First-principles data

| crystal | symmetry | method | net magnetization [μ_B/atom] |
|---|---|---|---|
| YAu₃Ga₂ | C2/m | DFT-r2SCAN | 0.00 |
| LaAgF₄ | P6̄ | DFT-r2SCAN | 0.00 |
| Ba₄SnSb | I4₁/amd | r2SCAN+rVV10 | 0.16 |
| Sc₅Sb₄S | I4/m | DFT-r2SCAN | 0.00 |